Calculated properties

With r2SCAN meta-GGA, we obtain for SrCO₃ (P2₁/m) an rms displacement of Sr along the a axis at 298 K of 0.089 Å, an rms vibrational amplitude of Sr in the b direction at 298 K of 0.089 Å, a square root of the c-axis mean-square displacement (MSD) of Sr at 298 K of 0.101 Å, an rms displacement of C along the a axis at 298 K of 0.091 Å, an rms vibrational amplitude of C in the b direction at 298 K of 0.087 Å and a square root of the c-axis mean-square displacement (MSD) of C at 298 K of 0.100 Å.
With r²SCAN+rVV10, we obtain for Ba3CaSe4 (Cmmm) an rms displacement of Se along the a axis at 298 K of 0.105 Å, an rms vibrational amplitude of Se in the b direction at 298 K of 0.108 Å and a square root of the c-axis mean-square displacement (MSD) of Se at 298 K of 0.105 Å.
With r2SCAN meta-GGA, we obtain for Gd(OH)₂Cl (P2₁/m) an rms displacement of Gd along the a axis at 298 K of 0.081 Å, an rms vibrational amplitude of Gd in the b direction at 298 K of 0.067 Å, a square root of the c-axis mean-square displacement (MSD) of Gd at 298 K of 0.092 Å, an rms displacement of O along the a axis at 298 K of 0.092 Å, an rms vibrational amplitude of O in the b direction at 298 K of 0.090 Å and a square root of the c-axis mean-square displacement (MSD) of O at 298 K of 0.094 Å.
With r2SCAN meta-GGA, we obtain for La₂InGe₂ (P4/mbm) a square root of the c-axis mean-square displacement (MSD) of La at 298 K of 0.090 Å, a r.m.s. amplitude of thermal vibration of La transverse to the c-axis at T = 298 K of 0.093 Å, a square root of the c-axis mean-square displacement (MSD) of In at 298 K of 0.117 Å, a r.m.s. amplitude of thermal vibration of In transverse to the c-axis at T = 298 K of 0.119 Å, a square root of the c-axis mean-square displacement (MSD) of Ge at 298 K of 0.088 Å and a r.m.s. amplitude of thermal vibration of Ge transverse to the c-axis at T = 298 K of 0.107 Å.
With r2SCAN meta-GGA, we obtain for Mg3HgS4 (Pmn21) an rms displacement of Mg along the a axis at 298 K of 0.116 Å, an rms vibrational amplitude of Mg in the b direction at 298 K of 0.118 Å, a square root of the c-axis mean-square displacement (MSD) of Mg at 298 K of 0.124 Å, an rms displacement of Hg along the a axis at 298 K of 0.145 Å, an rms vibrational amplitude of Hg in the b direction at 298 K of 0.149 Å and a square root of the c-axis mean-square displacement (MSD) of Hg at 298 K of 0.150 Å.
Calculations on Cs₆InAs₃ (P2₁/m) with r²SCAN+rVV10 yield an rms displacement of As along the a axis at 298 K of 0.142 Å, an rms vibrational amplitude of As in the b direction at 298 K of 0.173 Å and a square root of the c-axis mean-square displacement (MSD) of As at 298 K of 0.138 Å.
With r2SCAN meta-GGA, we obtain for LaAg₃P₂S₈ (C2/c) an rms displacement of P along the a axis at 298 K of 0.114 Å, an rms vibrational amplitude of P in the b direction at 298 K of 0.114 Å, a square root of the c-axis mean-square displacement (MSD) of P at 298 K of 0.111 Å, an rms displacement of S along the a axis at 298 K of 0.136 Å, an rms vibrational amplitude of S in the b direction at 298 K of 0.135 Å and a square root of the c-axis mean-square displacement (MSD) of S at 298 K of 0.135 Å.
Calculations on CaTa₂O₆ (C2/m) with r2SCAN meta-GGA yield an rms displacement of O along the a axis at 298 K of 0.087 Å, an rms vibrational amplitude of O in the b direction at 298 K of 0.089 Å and a square root of the c-axis mean-square displacement (MSD) of O at 298 K of 0.089 Å.
Calculations on Ba₃Sr₂Si₂N₆ (C2/c) with r2SCAN meta-GGA yield an rms displacement of Si along the a axis at 298 K of 0.072 Å, an rms vibrational amplitude of Si in the b direction at 298 K of 0.076 Å, a square root of the c-axis mean-square displacement (MSD) of Si at 298 K of 0.069 Å, an rms displacement of N along the a axis at 298 K of 0.097 Å, an rms vibrational amplitude of N in the b direction at 298 K of 0.099 Å and a square root of the c-axis mean-square displacement (MSD) of N at 298 K of 0.087 Å.
Calculations on Ti₅VC₆ (C2/m) with r2SCAN meta-GGA yield an rms displacement of Ti along the a axis at 298 K of 0.050 Å, an rms vibrational amplitude of Ti in the b direction at 298 K of 0.050 Å, a square root of the c-axis mean-square displacement (MSD) of Ti at 298 K of 0.049 Å, an rms displacement of V along the a axis at 298 K of 0.059 Å, an rms vibrational amplitude of V in the b direction at 298 K of 0.059 Å and a square root of the c-axis mean-square displacement (MSD) of V at 298 K of 0.059 Å.
Calculations on Ba2In2O5 (Pmm2) with r2SCAN meta-GGA yield an rms displacement of Ba along the a axis at 298 K of 0.084 Å, an rms vibrational amplitude of Ba in the b direction at 298 K of 0.078 Å, a square root of the c-axis mean-square displacement (MSD) of Ba at 298 K of 0.097 Å, an rms displacement of In along the a axis at 298 K of 0.070 Å, an rms vibrational amplitude of In in the b direction at 298 K of 0.090 Å and a square root of the c-axis mean-square displacement (MSD) of In at 298 K of 0.085 Å.
With r2SCAN meta-GGA, we obtain for Na₂Y₂O(BO₃)₂ (P2₁/c) an rms displacement of B along the a axis at 298 K of 0.073 Å, an rms vibrational amplitude of B in the b direction at 298 K of 0.077 Å, a square root of the c-axis mean-square displacement (MSD) of B at 298 K of 0.076 Å, an rms displacement of O along the a axis at 298 K of 0.083 Å, an rms vibrational amplitude of O in the b direction at 298 K of 0.096 Å and a square root of the c-axis mean-square displacement (MSD) of O at 298 K of 0.090 Å.
With r²SCAN+rVV10, we obtain for Ba2GaSnAs (P21/m) an rms displacement of Sn along the a axis at 298 K of 0.122 Å, an rms vibrational amplitude of Sn in the b direction at 298 K of 0.103 Å, a square root of the c-axis mean-square displacement (MSD) of Sn at 298 K of 0.133 Å, an rms displacement of As along the a axis at 298 K of 0.117 Å, an rms vibrational amplitude of As in the b direction at 298 K of 0.114 Å and a square root of the c-axis mean-square displacement (MSD) of As at 298 K of 0.122 Å.
Calculations on LiMnVF₆ (P4₂nm) with r²SCAN+U yield a square root of the c-axis mean-square displacement (MSD) of F at 298 K of 0.108 Å and a r.m.s. amplitude of thermal vibration of F transverse to the c-axis at T = 298 K of 0.119 Å.
Calculations on beta-TaON (P21/c) with r2SCAN meta-GGA yield an rms displacement of N along the a axis at 298 K of 0.062 Å, an rms vibrational amplitude of N in the b direction at 298 K of 0.056 Å and a square root of the c-axis mean-square displacement (MSD) of N at 298 K of 0.057 Å.
With r2SCAN meta-GGA, we obtain for K2PdF6 (P-3m1) a square root of the c-axis mean-square displacement (MSD) of K at 298 K of 0.147 Å, a r.m.s. amplitude of thermal vibration of K transverse to the c-axis at T = 298 K of 0.133 Å, a square root of the c-axis mean-square displacement (MSD) of Pd at 298 K of 0.116 Å, a r.m.s. amplitude of thermal vibration of Pd transverse to the c-axis at T = 298 K of 0.096 Å, a square root of the c-axis mean-square displacement (MSD) of F at 298 K of 0.151 Å and a r.m.s. amplitude of thermal vibration of F transverse to the c-axis at T = 298 K of 0.138 Å.